{"formula": "tetragonal tungsten silicide", "case": "(110) face, d_slab = 15.9 Å", "xc": "r2SCAN+SOC", "remark": "doubtful: it includes the strain energy of another functional's geometry", "surface energy per unit area [J/m2]": 2.39}
{"formula": "zirconium(I) chloride (ZrCl)", "sg": "R-3m", "case": "freestanding sheet, layer count 3", "xc": "optB88-vdW", "work function [eV]": 4.13}
{"formula": "ordered Hf0.5Zr0.5N", "sg": "P-3m1", "case": "point defect Bi_Zr, 1 out of 8", "xc": "LAK", "remark": "doubtful: it includes the strain energy of another functional's geometry", "ΔE_sub [eV]": 7.33}
{"formula": "Ga8Se5Te2S", "case": "sheet", "xc": "PBEsol+D3(BJ)", "mh* (harmonic average over directions) [m_0]": 2.325}
{"formula": "SnGeTe2", "sg": "Cm", "case": "(010) surface, 8.6 Å film", "xc": "rev-vdW-DF2", "IP [eV]": 4.56}
{"formula": "InGaSe2", "case": "sheet", "xc": "DFT-PBE", "a-axis length [Å]": 3.930, "b-axis lattice constant [Å]": 6.835, "thickness excluding van der Waals radii [Å]": 5.155}
{"formula": "Co3Al2Fe", "sg": "P-3m1", "xc": "EAM (force field)", "bulk modulus B0 [GPa]": 162}
{"formula": "Ge3C", "sg": "P63mc", "case": "(10-10) face, d_slab = 6.2 Å", "xc": "r2SCAN+rVV10", "work function [eV]": 4.71}
{"formula": "IrPtCu2Al8", "sg": "P422", "xc": "DFT-PBEsol", "remark": "doubtful: it includes the strain energy of another functional's geometry", "ΔH_mix relative to PtCuAl4 (I422) and IrCuAl4 (I422) [meV atom⁻¹]": -0.245}
{"formula": "CaPd2Ge2", "sg": "I4/mmm", "case": "Ga substituting for Ge, 25% Ga", "xc": "DFT-PBEsol", "density of states within about 0.4 eV of the Fermi energy [states/eV per atom]": 0.519}
{"formula": "Fe2CoO3", "sg": "I4/mmm", "xc": "DFT-PBE", "density of states within about 0.2 eV of the Fermi energy [states/eV per atom]": 0.731, "spin polarization near the Fermi level [%]": -98.23, "largest local magnetic moment (spin contribution) [μB]": 3.680}
{"formula": "NaLiSn4As4", "sg": "P-1", "xc": "DFT-r2SCAN", "density of states within about 0.4 eV of the Fermi energy [states/eV per atom]": 0.234}
{"formula": "L12 ScIn3", "case": "(111) face, d_slab = 5.1 Å", "xc": "WC", "remark": "doubtful", "density of states within about 0.2 eV of the Fermi energy [states/eV per atom]": 0.953}
{"formula": "Ge2SiN4", "sg": "Cc", "xc": "DFT-PBE", "atomic volume [Å^3/atom]": 11.0}
{"formula": "Mo3Al", "sg": "Immm", "xc": "DFT-r2SCAN", "density of states within about 0.4 eV of the Fermi energy [states/eV per atom]": 0.671}
{"formula": "PtCuAl4", "sg": "R-3m", "case": "(11-20) face, d_slab = 4.1 Å", "xc": "DFT-r2SCAN", "density of states within about 0.2 eV of the Fermi energy [states/eV per atom]": 0.539}
{"formula": "WC-type molybdenum mononitride", "case": "(11-20) face, d_slab = 4.3 Å", "xc": "DFT-PBEsol", "density of states within about 0.2 eV of the Fermi energy [states/eV per atom]": 0.733}
{"formula": "ordered AlP0.5As0.5", "sg": "Cm", "case": "neutral point defect P_i, 36-atom cell, chemical potentials of the pure elements", "xc": "PW91", "remark": "doubtful: it includes the strain energy of another functional's geometry", "E_f [eV]": 3.50}
{"formula": "CdZrSb2", "sg": "P3m1", "xc": "DFT-PBE", "C33 [GPa]": 64.36, "C44 [GPa]": 19.64, "Poisson's ratio (Hill)": 0.345}
{"formula": "Pd5Ni", "sg": "P-3m1", "case": "(10-10) face, d_slab = 4.8 Å", "xc": "WC", "remark": "doubtful: it includes the strain energy of another functional's geometry", "surface energy per unit area [J/m2]": 1.97}
{"formula": "Pb3CdSeSTe2", "sg": "P1", "xc": "PET-OMAD-S (machine-learned potential)", "transverse wave speed cT in a polycrystalline solid [km/s]": 1.582, "Debye temperature from elastic wave velocities [K]": 172.6}
{"formula": "Lu2In3N5", "sg": "Immm", "case": "(010) face, d_slab = 9.5 Å", "xc": "DFT-PBE", "surface energy per unit area [J/m2]": 0.85}
{"formula": "cobalt disilicide (CoSi2)", "case": "film, in (111) orientation,, thickness: approx. 12 Å", "xc": "DFT-PBE", "work function [eV]": 5.00}
{"formula": "BaSn2", "sg": "P-3m1", "case": "Cs substituting for Ba, 25% Cs", "xc": "DFT-PBEsol", "a-axis length [Å]": 4.668, "lattice parameter c [Å]": 5.639, "⟨d⟩ from the doped site to its 6 NNs [Å]": 3.549, "relative change in volume per atom [%]": 3.436}
{"formula": "MgPb2S2Se", "sg": "C2/m", "case": "neutral point defect Va_Mg, 30 atoms per supercell", "xc": "DFT-PBE", "calculated largest gap near EF [eV]": 0.808, "calculated electronic gap between occupied and empty levels [eV]": 0.000}
{"formula": "Cd3Zn2S3Se2", "sg": "R3m", "case": "(11-20) face, d_slab = 6.1 Å", "xc": "r2SCAN+D3(BJ)", "IP [eV]": 6.04}
{"formula": "cubic perovskite BaMoO3", "case": "neutral point defect Va_O, 40 atoms per supercell", "xc": "DFT-PBEsol", "average outward relaxation of the first-neighbor shell around the defect [Å]": 0.024, "maximum displacement of a host atom from its unrelaxed position [Å]": 0.034}
{"formula": "Si6C5Sn", "sg": "Pmm2", "xc": "DFT-r2SCAN", "density of states within about 0.4 eV of the Fermi energy [states/eV per atom]": 0.099}
{"formula": "HgMg3Zn2S4Se2", "sg": "Cm", "xc": "DFT-PBE", "electron effective mass [m_0]": 0.18}
{"formula": "tantalum(III) nitride (TaN)", "sg": "P-6m2", "case": "neutral point defect B_i, -2.4% biaxial (0001) strain, 36-atom supercell, N-rich conditions", "xc": "DFT-PBEsol", "E_f [eV]": 6.08}
{"formula": "Ta3CN2", "sg": "R32", "case": "point defect Ti_Ta, 1 out of 12", "xc": "PET-MAD-S 1.6 (machine-learned potential)", "ΔE_sub [eV]": -0.48}
{"formula": "ordered Ta0.5Nb0.5Sb", "sg": "Imm2", "case": "(010) face, d_slab = 9.3 Å", "xc": "DFT-PBEsol", "avg. NN distance rNN [Å]": 2.749, "z_max − z_min of the slab's atomic positions [Å]": 7.826, "shortest nearest-neighbor distance [Å]": 2.603}